Computed values

crystal	space group	case	functional	surface formation energy [J/m2]
trigonal AlCuPt	No. 164	(11-20) surface plane, film thickness 4.2 Å	r2SCAN	1.54
tetragonal Zn3CdO4	No. 121	(100) surface plane, film thickness 9.4 Å	PBEsol	1.88